2H-stacked MoS2 (P63/mmc) in which bromine substitutes for 1% of the sulfur atoms (impurity density 3.7×10²⁰ cm⁻³), bulk layered crystal, periodic array of neutral dopants, at the undoped r2SCAN+rVV10 lattice, site symmetry m, no spin-orbit coupling by TASK on r2SCAN+rVV10 geometries (remark: not checked against measurements; another form is close in energy, and other methods may prefer it; other states lie between the host-like edges) => calculated gap between the doped cell's filled and empty bands (at the sampled k-points) 0.258 eV